Computed values

Cl on O's site in a stack of amorphous SiO2 between Mo(110) electrodes with 1.8 more O per nm², 2.0 Å from the electrode's outer plane at interface 1, at a site bonded to 2 Mo + 1 Si, 8.9×10¹³ per cm² by r2SCAN (remark: one site in one model; the defect moves or rebonds away from this site; includes another atom's leaving its site; includes a wider rearrangement of the stack; not checked against measurements) => defect formation energy at the electrode Fermi level, referenced to Cl2 and O2 molecules 1.71 eV